crystal & space group & system & functional & remark & result \\
\hline
diamond cubic Si & Fd-3m & C interstitial paired with an As substitutional, spin-1/2 center with charge 0, near-Cs symmetry & PBEsol on HSE06 geometries & sensitive to the k-mesh & total net spin on arsenic atoms 0.00 electrons; total net spin on carbon atoms 0.37 electrons; total net spin on silicon atoms 0.63 electrons \\
α-GaN & - & missing N atom paired with an As substitutional on N, spin-1/2 center with charge 0, near-Cs symmetry & DD-PBE0 on HSE06 geometries & - & total net spin on arsenic atoms 0.00 electrons; total net spin on gallium atoms 0.63 electrons; total net spin on nitrogen atoms 0.37 electrons \\
zincblende GaAs & F-43m & C interstitial, net charge +1, spin state S = 1/2, defect symmetry ~C2v & DD-PBE0 on HSE06 geometries & - & total net spin on arsenic atoms 0.19 electrons; total net spin on carbon atoms 0.63 electrons; total net spin on gallium atoms 0.18 electrons \\
α-quartz SiO2 & P3221 & As on Si's site next to N on O's site, charge -1, spin 1/2, about C1 symmetry & HSE06 hybrid DFT & this charge is never the stable one & total net spin on arsenic atoms 0.38 electrons; total net spin on nitrogen atoms 0.10 electrons; total net spin on oxygen atoms 0.51 electrons; total net spin on silicon atoms 0.02 electrons \\